Calculated properties

Ir in an interstitial position in Mo3Si in #223 was studied in DFT-r2SCAN, where its net Bader charge of iridium equals -2.21 e, its Ir site moment, m(Ir) equals 0 μ_B, its trace of the relaxation volume tensor equals 24.0 Å³, its d_min(Ir-Si) equals 2.13 Å and its d_min(Ir-Mo) equals 2.48 Å.